DFT results

Compound, System, Functional, Remark, Result
clean (001) surface of silicon with 2×1 periodicity, "reaction C2H4(g) → C2H4* (addition to dangling bonds; one C atom bonds to each site) at neighbouring atoms of two dimers in one row (bare Ge and bare Ge), 2.36 nm² supercell", transition-state theory on r2SCAN+rVV10, "this method missed its lab check on barriers; a state with two lone dangling bonds may have a lower, spin-polarized form", log10 of the rate constant in s⁻¹ from the adsorbed state at 800 °C 11.3; log10 of the rate constant in s⁻¹ from the adsorbed state at 1000 °C 11.5
"Si(001)-2×1, otherwise covered with H, at +3.0% in-plane strain", "reaction Cl* + H* → HCl(g) (recombinative desorption) at neighbouring atoms of two dimers in one row (Si-Cl and Si-H), 2.51 nm² supercell", transition-state theory on rev-vdW-DF2//r2SCAN+rVV10, r2SCAN+rVV10 missed its lab check on barriers; the products lie above the transition state, log10[k(400 °C)/s⁻¹] -6.2; log10[k(600 °C)/s⁻¹] -1.5; log10[k(800 °C)/s⁻¹] 1.4; log10[k(1000 °C)/s⁻¹] 3.4
α-cristobalite SiO2(101) with 4.9 single silanols per nm², "etch step (*O)3Si(OH) + H2O(g) + NH3(g) → (*O)2Si(OH)2 + *OH + NH3(g) (H2O breaking the Si-O back bond, with NH3 as the proton's relay), 1.63 nm² cell", transition-state theory on r2SCAN+rVV10, this method missed its lab check on barriers; the products lie above the transition state, log10 of the rate constant in s⁻¹ for reaction from the adsorbed state at 25 °C -5.1; log10 of the rate constant in s⁻¹ for reaction from the adsorbed state at 250 °C 1.9; log10 of the rate constant in s⁻¹ for reaction from the adsorbed state at 600 °C 5.5